Computed values

Within r²SCAN, W<sub>6</sub>ZnSi (Pm-3) is found to have a density of 16.57 g cm⁻³, an average nearest-neighbour interatomic distance of 2.532 Å, a unit cell dimension a of 4.931 Å and a mean distance d<sub>avg</sub> of the 12 nearest atoms from the Zn site of 2.759 Å.